First-principles data

Q: What does transition-state theory with Eckart tunneling on ωB97M-V//ωB97X-D3(BJ) give for Ir(acac)(CO)2 + Si2H6 → Ir(SiH3)2(acac)(CO)2 (oxidative addition, gas phase) (acac: acetylacetonate) (remark: this method missed its lab check on rates; may be far slower at low pressure)?
A: The base-10 logarithm of the limiting high-pressure rate constant k∞ in cm³ molecule⁻¹ s⁻¹ at 100 °C is -25.3, the base-10 logarithm of the limiting high-pressure rate constant k∞ in cm³ molecule⁻¹ s⁻¹ at 200 °C is -23.0, the base-10 logarithm of the limiting high-pressure rate constant k∞ in cm³ molecule⁻¹ s⁻¹ at 300 °C is -21.6 and the base-10 logarithm of the limiting high-pressure rate constant k∞ in cm³ molecule⁻¹ s⁻¹ at 400 °C is -20.5.

Q: What does transition-state theory with Eckart tunneling on PBE0-D3(BJ)//ωB97X-D3(BJ) give for the gas-phase protolysis B(CH3)3 + HCl → BCl(CH3)2 + CH4 (remark: the same calculation in ωB97M-V missed its lab check on rates)?
A: The base-10 logarithm of the limiting high-pressure rate constant k∞ in cm³ molecule⁻¹ s⁻¹ at 100 °C is -22.3, the base-10 logarithm of the limiting high-pressure rate constant k∞ in cm³ molecule⁻¹ s⁻¹ at 200 °C is -20.4, the base-10 logarithm of the limiting high-pressure rate constant k∞ in cm³ molecule⁻¹ s⁻¹ at 300 °C is -19.1 and the base-10 logarithm of the limiting high-pressure rate constant k∞ in cm³ molecule⁻¹ s⁻¹ at 400 °C is -18.1.

Q: What does transition-state theory with Eckart tunneling on PBE0-D3(BJ)//ωB97X-D3(BJ) give for the gas-phase reaction between SiH3N(CH3)2 and SiF2 yielding the insertion product CH3N(CH3)SiH2SiHF2 (remark: the same calculation in ωB97M-V missed its lab check on rates; may be far slower at low pressure)?
A: The base-10 logarithm of the limiting high-pressure rate constant k∞ in cm³ molecule⁻¹ s⁻¹ at 100 °C is -21.4, the base-10 logarithm of the limiting high-pressure rate constant k∞ in cm³ molecule⁻¹ s⁻¹ at 200 °C is -20.1, the base-10 logarithm of the limiting high-pressure rate constant k∞ in cm³ molecule⁻¹ s⁻¹ at 300 °C is -19.1 and the base-10 logarithm of the limiting high-pressure rate constant k∞ in cm³ molecule⁻¹ s⁻¹ at 400 °C is -18.5.

Q: What does transition-state theory with Eckart tunneling on r2SCAN-D4//ωB97X-D3(BJ) give for the gas-phase silylation Al(CH3CH(CH3)O)(CH3)2 + SiH4 → Al(SiH3)(CH3)2 + CH3CH(CH3)OH (remark: not checked against measurements)?
A: The base-10 logarithm of the limiting high-pressure rate constant k∞ in cm³ molecule⁻¹ s⁻¹ at 100 °C is -28.3, the base-10 logarithm of the limiting high-pressure rate constant k∞ in cm³ molecule⁻¹ s⁻¹ at 200 °C is -25.1, the base-10 logarithm of the limiting high-pressure rate constant k∞ in cm³ molecule⁻¹ s⁻¹ at 300 °C is -23.0 and the base-10 logarithm of the limiting high-pressure rate constant k∞ in cm³ molecule⁻¹ s⁻¹ at 400 °C is -21.5.

Task: estimate the transition-state theory with Eckart tunneling on CCSD(T)//ωB97X-D3(BJ) result for the gas-phase insertion Si(CH3)3(N(CH3)2) + SiH2 → CH3N(CH3)Si(CH3)2SiH2CH3 (remark: the same calculation in ωB97M-V missed its lab check on rates; may be far slower at low pressure).
Answer: base-10 logarithm of the limiting high-pressure rate constant k∞ in cm³ molecule⁻¹ s⁻¹ at 100 °C -20.4, base-10 logarithm of the limiting high-pressure rate constant k∞ in cm³ molecule⁻¹ s⁻¹ at 200 °C -19.3, base-10 logarithm of the limiting high-pressure rate constant k∞ in cm³ molecule⁻¹ s⁻¹ at 300 °C -18.5 and base-10 logarithm of the limiting high-pressure rate constant k∞ in cm³ molecule⁻¹ s⁻¹ at 400 °C -18.0

Q: What does transition-state theory with Eckart tunneling on r2SCAN-D4//ωB97X-D3(BJ) give for the gas-phase reaction Si(CH3)3(N(CH3)2) + SiF(OH)(OSiH3)2 → Si(CH3)3(OSiF(OSiH3)2) + HN(CH3)2 (second reactant: a molecular model of a silanol beside a fluoride; surface modeled: silica) (remark: not checked against measurements)?
A: The base-10 logarithm of the limiting high-pressure rate constant k∞ in cm³ molecule⁻¹ s⁻¹ at 100 °C is -20.5, the base-10 logarithm of the limiting high-pressure rate constant k∞ in cm³ molecule⁻¹ s⁻¹ at 200 °C is -20.0, the base-10 logarithm of the limiting high-pressure rate constant k∞ in cm³ molecule⁻¹ s⁻¹ at 300 °C is -19.6 and the base-10 logarithm of the limiting high-pressure rate constant k∞ in cm³ molecule⁻¹ s⁻¹ at 400 °C is -19.3.

Task: estimate the transition-state theory with Eckart tunneling on CCSD(T)//ωB97X-D3(BJ) (ωB97X-V for some structures) result for the gas-phase protolysis WCl6 + CH3OH → W(CH3O)Cl5 + HCl (remark: the same calculation in ωB97M-V missed its lab check on rates; part of the path wasn't followed, so the barrier may be higher; its basis overbinds saddles with such heavy atoms, so the barrier is probably too low).
Answer: base-10 logarithm of the limiting high-pressure rate constant k∞ in cm³ molecule⁻¹ s⁻¹ at 100 °C -22.9, base-10 logarithm of the limiting high-pressure rate constant k∞ in cm³ molecule⁻¹ s⁻¹ at 200 °C -20.9, base-10 logarithm of the limiting high-pressure rate constant k∞ in cm³ molecule⁻¹ s⁻¹ at 300 °C -19.6 and base-10 logarithm of the limiting high-pressure rate constant k∞ in cm³ molecule⁻¹ s⁻¹ at 400 °C -18.6

Task: estimate the transition-state theory with Eckart tunneling on PBE0-D3(BJ)//ωB97X-D3(BJ) result for the gas-phase abstraction Ni(dmap)2 + OH → Ni(CH3N(CH3)CH2CH(CH2)O)(dmap) + H2O (dmap: 1-dimethylamino-2-propoxide) (remark: not checked against measurements; overstated, as the saddle lies below the reactants).
Answer: base-10 logarithm of the limiting high-pressure rate constant k∞ in cm³ molecule⁻¹ s⁻¹ at 100 °C -9.6, base-10 logarithm of the limiting high-pressure rate constant k∞ in cm³ molecule⁻¹ s⁻¹ at 200 °C -10.2, base-10 logarithm of the limiting high-pressure rate constant k∞ in cm³ molecule⁻¹ s⁻¹ at 300 °C -10.7 and base-10 logarithm of the limiting high-pressure rate constant k∞ in cm³ molecule⁻¹ s⁻¹ at 400 °C -11.0